Simulation summary

K2CuVS4 in Fddd, (100)-oriented surface, 4.0 Å film by hybrid DFT (HSE06) -> computed band gap 1.23 eV
Ir3InAl2 in P4/mmm, (110) surface, 10.5 Å film by DFT (PBEsol) -> surface energy 2.06 J/m²
Pd4GeSi3 in Pm, nickel substitutional on silicon (NiSi) (site 3 of 3), 1 in 12 by DFT (r2SCAN) -> substitution energy 0.51 eV
CaZnTeO5 in C2/c by evGW0@r2SCAN -> computed widest gap near the Fermi level 4.633 eV, computed gap between filled and empty levels 4.633 eV
Cd2Hg2SSe3 in Pm, neutral missing selenium atom (VSe) (site 3 of 3), 32-atom cell, from the pure elements by r2SCAN+SOC (remark: doubtful: it includes the strain energy of another functional's geometry) -> defect formation energy 2.16 eV
LaPdGe2 in Cmcm by PET-OMat-S (machine-learned potential) -> bulk modulus 84 GPa
YPdTl in P31m, neutral Y-on-Pd antisite (next to 3 Tl and 6 Y), 27-atom cell by TM -> density of states within about 0.4 eV of the Fermi level 0.618 states/eV per atom
PaO2 in Fm-3m, (110) surface, 3.8 Å film by HISS -> density of states within about 0.2 eV of the Fermi level 0.696 states/eV per atom
BaMgAu2Ga in I-4m2, (100) surface, 6.6 Å film by BEEF-vdW -> work function 3.39 eV
TlSO2F in P21/m by DFT (PBEsol) -> energy of formation -1.41 eV per atom
KCdIrCl6 in C2 by hybrid DFT (HSE06) -> computed band gap 3.81 eV
Li5PS4Cl2 in Amm2, bismuth substitutional on sulfur (BiS) (4-fold site), 6.25% Bi by hybrid DFT (HSE06) -> largest spin moment on one atom 0.537 μB
WMo3Se4Te4 in Cm, ultrathin sheet, 1 layer by HSE06+D3 -> computed smallest direct gap 1.862 eV
BaAl2Te4 in P4/nbm, (101)-oriented surface, 10.5 Å film by HISS (remark: doubtful: the cells may differ in a second way, such as a distortion that only some of them made, so their differences needn't come from the stated change) -> electron affinity 3.35 eV
LiCrSe2 in P-3m1, (10-10) surface, 9.5 Å film by hybrid DFT (HSE06) -> largest spin moment on one atom 3.158 μB
TaVW4 in P4/mmm, neutral tantalum on the tungsten site (Ta_W) (next to 4 Ta, 1 V and 9 W), 24-atom cell by HISS -> density of states within about 0.4 eV of the Fermi level 0.497 states/eV per atom
Ta3W in P4/mmm by DFT (PBEsol) -> elastic Debye temperature 265.1 K
TiSiO4 in Cmmm by DFT (r2SCAN) -> computed band gap 1.49 eV
Y2ZnAl in Fm-3m, (110) surface, 12.6 Å film by r2SCAN+D3(BJ)-ATM+SOC -> density of states within about 0.2 eV of the Fermi level 0.894 states/eV per atom
Sr3Pt4Zn4 in I-42m, neutral missing platinum atom (VPt), 33-atom cell, from the pure elements by DFT (PBEsol) -> defect formation energy 1.20 eV
Al5Ga3N4P4 in P1 by DFT (PBEsol) (remark: doubtful: it relaxed to a cell whose proportions differ from the given one's by over 8%) -> energy of formation -0.61 eV per atom
Mg2PdSn2 in I41/amd, (001)-oriented surface, 4.9 Å film by vdW-DF2 -> computed band gap 0.00 eV
AlB2-type VB2 in P6/mmm, W substituting for V, 1 in 8 by DFT-LDA (remark: doubtful: it includes the strain energy of another functional's geometry) -> substitution energy 1.80 eV
Ge2Si in I41/amd, neutral missing silicon atom (VSi), 30-atom cell, Ge-rich by DFT (PBEsol) -> defect formation energy 2.64 eV